Simulation summary

* Y2Au4CdIn in P4/mmm: r²SCAN ε2 at 0.5 eV excluding the intraband (Drude) term 75, ε2 at 0.75 eV excluding the intraband (Drude) term 50, ε2 at 1 eV excluding the intraband (Drude) term 35, ε2 at 1.25 eV excluding the intraband (Drude) term 26, ε2 at 1.5 eV excluding the intraband (Drude) term 20, ε2 at 2 eV excluding the intraband (Drude) term 8.9
* Ca6PdPt5 in Cmmm: r²SCAN ε2 at 0.5 eV excluding the intraband (Drude) term 51, ε2 at 0.75 eV excluding the intraband (Drude) term 41, ε2 at 1 eV excluding the intraband (Drude) term 52, ε2 at 1.25 eV excluding the intraband (Drude) term 54, ε2 at 1.5 eV excluding the intraband (Drude) term 34, ε2 at 2 eV excluding the intraband (Drude) term 12
* HfZrCu2Si4 in P4mm: r²SCAN ε2 at 0.5 eV excluding the intraband (Drude) term 32, ε2 at 0.75 eV excluding the intraband (Drude) term 22, ε2 at 1 eV excluding the intraband (Drude) term 23, ε2 at 1.25 eV excluding the intraband (Drude) term 22, ε2 at 1.5 eV excluding the intraband (Drude) term 26, ε2 at 2 eV excluding the intraband (Drude) term 22
* Hf4InSnC2 in P-6m2: r²SCAN ε2 at 0.5 eV excluding the intraband (Drude) term 31, ε2 at 0.75 eV excluding the intraband (Drude) term 25, ε2 at 1 eV excluding the intraband (Drude) term 28, ε2 at 1.25 eV excluding the intraband (Drude) term 29, ε2 at 1.5 eV excluding the intraband (Drude) term 23, ε2 at 2 eV excluding the intraband (Drude) term 15
* Sc2Cu3 in Cmce: r²SCAN ε2 at 0.5 eV excluding the intraband (Drude) term 103, ε2 at 0.75 eV excluding the intraband (Drude) term 65, ε2 at 1 eV excluding the intraband (Drude) term 46, ε2 at 1.25 eV excluding the intraband (Drude) term 30, ε2 at 1.5 eV excluding the intraband (Drude) term 22, ε2 at 2 eV excluding the intraband (Drude) term 12
* Li4Pt2AlGe in P-4m2: r²SCAN ε2 at 3 eV excluding the intraband (Drude) term 3.7, ε2 at 5 eV excluding the intraband (Drude) term 5.6
* IrTe2 in C2: r²SCAN+rVV10 ε2 at 0.5 eV excluding the intraband (Drude) term 34, ε2 at 0.75 eV excluding the intraband (Drude) term 28, ε2 at 1 eV excluding the intraband (Drude) term 28, ε2 at 1.25 eV excluding the intraband (Drude) term 19, ε2 at 1.5 eV excluding the intraband (Drude) term 18, ε2 at 2 eV excluding the intraband (Drude) term 17
* Sc2CoCu in P4/mmm: r²SCAN ε2 at 3 eV excluding the intraband (Drude) term 9.9, ε2 at 5 eV excluding the intraband (Drude) term 7.4